Simulation summary

| crystal | symmetry | case | functional | remark | low-field Hall coefficient R_0 at T = 295 K [×10⁻¹⁰ m³/C] |
|---|---|---|---|---|---|
| OsSi | Pm-3m | r2SCAN structure | r2SCAN + Boltzmann transport with a constant mean free path | this method missed its lab check; the mean Hall coefficient's sign depends on the scattering that is assumed; the bands' parts of the mean Hall coefficient nearly cancel, so unequal scattering could change even its sign | -1.50 |